spinel Lu2MnSe4 by HSE06 -> calculated smallest direct band-gap energy E_g,dir 2.17 eV
Y5V2O12 (P-1) by r²SCAN+U -> V/N 13 Å^3/atom
tetragonal Zn3P2S8 (P-4n2) by HSE06 -> ΔE_f -0.6 eV per atom
rhombohedral Li6PdZn2 (R-3m), (02-21)-oriented surface by r2SCAN -> surface formation energy 0.7 J/m²